Crystal & Case & observed & Theory & Surface energy [J/m2] \\
\hline
orthorhombic-I ZrO2 & (011) face & ZrO2 (amorphous): mean surface energy 0.5 J/m² (surface in air, drop solution calorimetry) & r2SCAN+rVV10 & 1.80 \\